Calculated properties

| compound | system | theory | remark | O 1s BE shift (initial state only) vs. mean O BE of the defect-free film [eV] | O 1s BE shift (initial state only, same atom, defective minus pristine) [eV] |
|---|---|---|---|---|---|
| amorphous InGaZnO4 with a low mass density of 5.53 g cm⁻³ | O atom (bonded to 2 In and 1 Zn; 2.71 Å from the defect) at an O vacancy holding one H (charge -1; as H on metal; the missing O was bonded to 1 In and 2 Ga; nearest metals Ga at 1.6 Å, In at 2.1 Å, Ga at 2.5 Å, Zn at 3.4 Å and In at 3.5 Å) | r2SCAN | not checked against measurements; a learned potential made the glass; metals trap two of the electrons, and in HSE06 such forms are almost never as stable as charge +1; includes a lasting rearrangement of the glass; without the cell's charged background, about 0.2 eV higher per unit of positive charge; with the core hole its sign may differ | -0.26 | -0.20 |